Formula  Space group  Method  Remark  net magnetic moment μ [μ_B/atom]
tetragonal La2InO2  I4/mmm  r2SCAN+rVV10  -  0.00
orthorhombic La2Al2Ge  Cmcm  r2SCAN+rVV10  the magnetic order is undecided  0.11
cubic double perovskite Ba2YBiO6  -  r²SCAN  -  0.00
tetragonal Sr3Hg2  P4/mbm  r²SCAN  -  0.00
triclinic CrHf7O16  P1  MS2  the magnetic order is undecided  0.08
rhombohedral Ga2SnBr6  R3  HSE06+D3  -  0.00
orthorhombic Ce3Ni2Sn7  Cmmm  r²SCAN  the magnetic order is undecided  0.07
rhombohedral Ca7Zr8Ge(BO3)16  R3  PBE0  -  0.00
tephroite (Mn2SiO4)  -  r2SCAN+U+rVV10  -  0.00
orthorhombic LaInSe3  Pnma  r2SCAN+rVV10  -  0.00
hexagonal MnFeAs  P-62m  r²SCAN  -  0.00
triclinic Sr32V7MoN32  P1  r²SCAN  -  0.01
tetragonal In4GeAs2S  I-4  r2SCAN+rVV10  -  0.00
triclinic Sr7Mn4AlSb4O24  P1  r²SCAN  the magnetic order is undecided  0.01
trigonal Mo2Te3Se  P3m1  r2SCAN+rVV10  -  0.00
rhombohedral Bi3GeS6  R-3  r2SCAN+rVV10  -  0.00
triclinic Ag8Al7BO16  P1  r2SCANh  -  0.00
monoclinic Hf4VO8  C2/m  r2SCAN+U+rVV10  the magnetic order is undecided  0.19
tetragonal BaBe2N2  I4/mcm  r²SCAN  -  0.00
triclinic Ir7TcN16  P1  r²SCAN  -  0.00
orthorhombic Ba3La3Cu6O14  Fmm2  r2SCAN+rVV10  the magnetic order is undecided  0.00
tetragonal MgHg2CdTe4  I-42m  r2SCAN+rVV10  -  0.00
triclinic Cu2ZnGeTeS3  P1  r2SCAN+rVV10  -  0.00
Cu8In4Al4Te15S  P1  HSEsol  -  0.00
tetragonal Tl2SnCl4F2  I4/mmm  HSE06+D3  -  0.00
tetragonal Tl2ZnGeTe4  I-42m  HSE06  -  0.00
orthorhombic YZnC  Cmcm  rev-vdW-DF2  -  0.00
triclinic Li5Mn9TiO20  P-1  r2SCAN+U  the magnetic order is undecided  0.17
tetragonal FeCoPt2  P4/mmm  r²SCAN  -  1.49
LiZnN  F-43m  r2SCAN+rVV10  -  0.00
orthorhombic PbMg40Zn7N32  Imm2  r2SCANh  -  0.00
triclinic Cu3V2O8  P-1  HSE06  the magnetic order is undecided  0.00